- NiCoSi4 [P4/mmm], -4.5% biaxial strain in the (001) plane: DFT (LDA) density of electronic states g(E) within roughly 0.2 eV on either side of the Fermi level 0.168 states/eV per atom, strain energy 38.82 meV/atom, mean biaxial stress (tension positive) -11.61 GPa
- CuAgCo2 [P-6m2]: SCAN density of electronic states g(E) within roughly 0.2 eV on either side of the Fermi level 0.495 states/eV per atom, mean carrier speed at the Fermi energy 5.378 10⁵ m/s, spin polarization P close to the Fermi level -43.10 %, maximum spin magnetic moment on a single atom 1.964 μ_B